Calculated properties

aqueous [Sr(C2H3O2)(OH)(H2O)6], distorted capped square antiprismatic, singlet, ligand bound by 2 carboxyl O; ligand, in any protonation state: acetate / B3LYP-D4/C-PCM with no outer waters / highest harmonic wavenumber: 3843 cm-1
aqueous [Hf(H2PO4)2(H2O)6]²⁺, dodecahedral, singlet, ligand bound by 2 phosphoryl O, protonated at phosphoryl O ×4; ligand, in any protonation state: phosphate / B3LYP-D4/C-PCM with no outer waters / highest harmonic wavenumber: 3816 cm-1
aqueous-phase [FeBr2(H2O)4]+, high-spin octahedral, S = 5/2 / B3LYP-D4/C-PCM with no outer waters / highest harmonic wavenumber: 3808 cm-1
[Zr(C2H4NO2)2(OH)3]− in water, pentagonal bipyramidal, singlet, ligand bound by 2 amine N and 2 carboxyl O; ligand, in any protonation state: glycinate / B3LYP-D4/C-PCM with no outer waters / highest harmonic wavenumber: 3845 cm-1